Simulation summary

We ran rev-vdW-DF2 on CHCHCHCH(ads) on Ru(0001) and found that its net Bader charge on the adsorbate is -0.81 e, its work function change on adsorption (one adsorbate per 1.02 nm²) is -0.65 eV and its highest harmonic wavenumber of the adsorbate is 3056 cm-1.
When a vacant Ga site paired with H at an interstitial site in InGaZnO4 in No. 10 (cation-ordered structure, lowest-energy configuration for each charge state) is calculated with hybrid DFT (HSE06) (remark: not checked against measurements), the relaxation volume (charge -2, Fermi level at the valence band top) is 2.1 Å³, the relaxation volume (charge -2, Fermi level at the conduction band bottom) is -5.3 Å³, the slope of the formation energy with tensile biaxial strain in the (001) plane (charge -2, Fermi level at the valence band top) is -169 meV/% and the slope of the formation energy with tensile strain under uniaxial stress along [100] (charge -2, Fermi level at the valence band top) is -27 meV/%.
When the gas-phase reaction MoBr4 + NH3 → MoBr3(NH2) + HBr is calculated with ωB97M(2)//PBE0-D3(BJ) (remark: not checked against measurements; the barrier from the reactants' complex may be much higher), the activation enthalpy at 298 K (one step, from separated reactants) is 68.9 kJ/mol.
When the reaction Ti(NH)Cl4* + H* → Ti(NH)Cl3* + HCl* on N/Ti-terminated TiN(100) is calculated with harmonic transition-state theory on RPBE//rev-vdW-DF2 (remark: only an estimate, as no saddle converged; a reactant or product has no intact minimum), the log10 of the forward rate constant in s⁻¹ (200 °C, per site at unit coverages) is -0.4, the log10 of the forward rate constant in s⁻¹ (300 °C, per site at unit coverages) is 2.1 and the log10 of the forward rate constant in s⁻¹ (400 °C, per site at unit coverages) is 3.8.
When Ir(hfac)(CO)2 adsorbed on Ir(111) (hfac: hexafluoroacetylacetonate) is calculated with r²SCAN+rVV10//rev-vdW-DF2 (remark: the same calculation in rev-vdW-DF2 missed its lab check), the adsorption energy (negative if bound) is -3.62 eV and the formation energy (against Ir(s), CH4(g), H2O(g), HF(g) and H2(g)) is 11.91 eV.
When a C atom (bonded to H, N and 2 C; one of 2 alike) of intact adsorbed SiH3(NiPr2) on Mo(110), with half a layer of O in threefold hollows (2×1) (coverage 0.89 per nm²) is calculated with r²SCAN on r²SCAN+rVV10 geometries (remark: at best metastable, as a reacted form is lower), the Bader charge of C (ground state) is 0.37 e and the range of the initial-state C 1s shifts over the like atoms (highest less lowest) is 0.06 eV.
We ran r²SCAN+rVV10 on the reaction Cl* + H* → HCl(g) (recombinative desorption) at neighbouring atoms of two dimers in one row (Ge-Cl and Ge-H) on Ge(001)-(2×1):H (H-capped apart from the reacting sites, first atom dimer-bonded to one C) (slab model with a 2.56 nm² lateral cell) and found that its zero-point correction to the reaction energy (to the separated products) is -0.07 eV.
When the gas-phase reaction SnBr4 + HF → SnFBr3 + HBr is calculated with r²SCAN-D4//PBE0-D3(BJ) (remark: not checked against measurements), the reaction enthalpy at 298 K is 38.4 kJ/mol.